Calculated properties

## Hg2STe [R3m]
GGA-PBEsol results
cell volume per atom: 30.0 Å3/atom

## Li2ClBr [P4/mmm], (110) surface, 10.7 Å film
TPSS results
ionization potential: 6.97 eV

## GeSb2Se2Te2 [R3m], sheet, thickness 1 layer
HSE results
calculated energy band gap: 0.30 eV

## spinel CdCr2Se4 [Fd-3m], neutral Cd vacancy, 28-atom cell
HSE results
calculated widest band gap in the vicinity of the Fermi level: 0.897 eV
calculated electronic gap between occupied and empty levels: 0.000 eV
total spin moment per cell: 22 μB
maximum spin magnetic moment on a single atom: 3.210 μB
measured: undoped CdCr2Se4 (spinel, Fd-3m): optical gap 1.32 eV (absorption edge)